Compound, System, Theory, Remark, Magnitude of the difference between its faces' vacuum levels [eV]
isolated slab with 8 metal-atom layers built from bulk P42/nmc Hf0.5Zr0.5O2 in the (100) orientation, "indexing cell: 3.6 × 3.6 × 5.2 Å, cation order: alternating Hf/Zr planes, H2O coverage: 3 per 37 Å² cell on each face", LDA on r²SCAN+rVV10 geometries, not checked against measurements; it may have no barrier to the lower form; some molecules are loosely bound and turn easily; sensitive to the arrangement of H; only metastable, 0.01
free-standing (100) slab of polar orthorhombic (Pca21) HfO2 with 6 cation layers, "polar along c, each face carrying 1 HCl per 25 Å² surface cell", LDA on r²SCAN+rVV10 geometries, not checked against measurements; sensitive to the arrangement of H, 0.00
freestanding (111)-oriented monoclinic ZrO2 (P21/c) thin film with a thickness of 5 cation layers, adsorbate density 4 HF/49 Å² on each face, PBEsol on r²SCAN+rVV10 geometries, not checked against measurements; sensitive to the arrangement of H, 0.00
"freestanding Ga2O3 membrane with (-201) faces and 6 cation layers, taken from the β polymorph (C2/m)", "indices based on a 12.2 × 3.0 × 5.8 Å unit cell, 2×1 supercell, coverage of 4 HF per 45 Å² on each side", PBEsol on r²SCAN+rVV10 geometries, not checked against measurements; sensitive to the arrangement of H, 0.00
unsupported (100) thin film of brookite-phase TiO2 with 6 cation layers, "HCl adsorbed on both surfaces at 1 per 28 Å² each, indexed to lattice parameters 9.2, 5.4 and 5.1 Å", r²SCAN on r²SCAN+rVV10 geometries, not checked against measurements; sensitive to the arrangement of H, 0.01
"unsupported ultrathin film of alpha-phase Al2O3 (corundum, R-3c) consisting of 6 cation layers parallel to (11-20)", "HF adsorbed on both surfaces at 2 per 36 Å² each, indexed to lattice parameters 4.8, 4.8 and 13.0 Å", r²SCAN on r²SCAN+rVV10 geometries, not checked against measurements; sensitive to the arrangement of H, 0.00
unsupported 6-cation-layer slab model of the (100) surface of cubic fluorite CeO2 (Fm-3m), adsorbate density 2 H2O/29 Å² on each face, LDA on r²SCAN+rVV10 geometries, not checked against measurements; sensitive to the arrangement of H, 0.00
6-cation-layer free-standing (10-10) slab of hexagonal wurtzite ZnO (P63mc), 1 adsorbed H2O per face in a 2×1 cell (34 Å²), LDA on r²SCAN+rVV10 geometries, not checked against measurements; sensitive to the arrangement of H, 0.01